Calculated properties

crystal; space group; method; remark; result
Na3BrCl2; P-3m1; HSE06; -; computed bandgap 5.53 eV
Li2MgW2O8; P-1; r2SCAN; -; "occupation n_5d per W atom 3.1; VBM-referenced center of mass of the occupied W 5d partial DOS -4.08 eV; occupation n_2p per O atom 5.0; VBM-referenced center of mass of the occupied O 2p partial DOS -2.32 eV"
tetragonal Rb3Hg2Cl7; I4/mmm, no. 139; r2SCAN+rVV10; -; "average QTAIM charge of Rb 0.89 e; average QTAIM charge of Hg 0.95 e; average QTAIM charge of Cl -0.65 e"
HfZr2Ni3PdAs4; Pm; r2SCAN; -; "elastic stiffness constant C44 73.5 GPa; elastic stiffness constant C55 57.6 GPa; elastic stiffness constant C66 75.1 GPa; elastic stiffness constant C15 3.2 GPa; elastic stiffness constant C25 -1.7 GPa; elastic stiffness constant C35 -16.6 GPa"
monoclinic Ta3Mo7; C2/m, no. 12; r2SCAN; metallic, and in good metals electrons carry most of the heat; "Pugh ratio (K/G) 2.34; longitudinal acoustic velocity 5.67 km/s; shear-wave speed cs 2.96 km/s; mean sound speed 3.31 km/s; TD 389 K; theoretical minimum κL 1.0 W/mK"
hexagonal Ti4ZnC2Sb; P-6m2, no. 187; r2SCAN; -; V/N 14.3 Å^3/atom
CsInH; R-3m; r2SCAN+rVV10; -; V/N 30.4 Å^3/atom
Sc5Ge3; P63/mcm; r2SCAN; -; "Sc-3d N(EF) per eV per Sc atom 0.78; Ge-4s N(EF) per eV per Ge atom 0.005; Ge-4p N(EF) per eV per Ge atom 0.060"
tetragonal Zr2Rh5AlB2; P4/mbm, no. 127; r2SCAN; -; "zz component of the Zr electric-field-gradient tensor in its principal axis system -4.05 ×10²¹ V/m²; η of the EFG at Zr 0.15; absolute value of the nuclear quadrupole coupling constant of zirconium 17.2 MHz; highest pure quadrupole resonance frequency of zirconium 5.14 MHz; zz component of the Al electric-field-gradient tensor in its principal axis system 0.83 ×10²¹ V/m²; η of the EFG at Al 0.00"
SrCrMnP2; I-4m2; HSE06; -; computed bandgap 0.00 eV
monoclinic Pd6AgAu3; P21/m, no. 11; r2SCAN; -; Fermi-level DOS including spin-orbit effects 0.84 per eV per atom
orthorhombic Pd3AuO6; Cmmm, no. 65; r2SCAN; -; "real permittivity ε′ at 633 nm 4.6; absorptive part ε2 of the complex permittivity for 633 nm light 13"